Compound, Space group, System, Theory, Remark, Result
La2Al3Si, Pmm2, (111) surface, "BEEF-vdW, on RPBE's structures", -, energy of adsorption Ead of hydrogen at the BEEF-vdW level -0.57 eV; energy of adsorption Ead of sulfur at the BEEF-vdW level -2.77 eV; ΔE_H* − ΔE_S* from BEEF-vdW 2.19 eV
Hf8Ti15OsO48, "P1, No. 1", -, r²SCAN, the magnetic order is undecided, maximum local magnetic moment 0.90 μ_B; magnetic polarization J 0.03 T; energetic preference for ferromagnetism over the lowest-lying alternative ordering 0.0 meV per magnetic atom
Sc3Se2S, Immm, -, PBEsol, -, net magnetic moment μ 0.00 μB per atom
gamma-PbGe4O9, -, -, HSE06, -, calculated Eg (direct) 5.40 eV; calculated band gap with SOC 4.91 eV
NaZn2GaTe4, "I-42m, No. 121", -, "derived from HSE06, and from the study of doping limits (r2SCAN, against HSE06's band edges)", -, energy span from the hole-doping limit to the electron-doping limit 0.33 eV
La2C, R-3m, (10-17) surface, r²SCAN, -, work function Φ 2.39 eV
SrSn, "Cmcm, No. 63", -, r²SCAN, -, surface energy γ of the lowest-energy face in its most stable termination 0.39 J m⁻²; work function of the most stable termination of the lowest-energy surface 2.01 eV
Ti4ZnGa3, Fmmm, (012) surface, r²SCAN, -, E_surf 1.79 J m⁻²
La23CoAl72, "P-6m2, No. 187", -, r²SCAN, -, average volume per atom 22.1 Å3/atom
PrPd2Cu2Ag, "Imm2, No. 44", -, r²SCAN, -, density 9.64 g/cm3; decomposition energy (negative if stable) -32 meV atom⁻¹; N(EF) 0.25 per eV per atom
Sc12Ni6In, Im-3, -, r²SCAN, -, average volume per atom 19.3 Å3/atom
MgGaAl(1 1 8) slab, "I4_1/amd, No. 141", -, r²SCAN, -, work function Φ 3.78 eV
YPt2Sn(10-11) slab, "P6_3/mmc, No. 194", -, r²SCAN, -, work function Φ 3.39 eV
TiVC2, R-3m, "neutral C vacancy, C-rich", r²SCAN, -, defect formation enthalpy ΔHf -0.08 eV
cubic spinel ZnGa2O4, -, "neutral V_O center, oxygen chemical potential at its upper limit", r²SCAN, -, defect formation enthalpy ΔHf 5.36 eV
Nb2Ge, I4/mcm, -, r²SCAN, -, average volume per atom 17.0 Å3/atom